Computed values

Sn substitution for Cu at the (112)[1$\bar{1}$0] symmetric tilt GB in CuAl$_{2}$ (θ phase), most stable site, one solute atom per 0.83 nm² by r²SCAN => distance from the Sn solute to the nearest Cu atom 2.57 angstrom, distance from the Sn solute to the nearest Al atom 2.67 angstrom, Voronoi volume of the Sn solute 17.3 Å³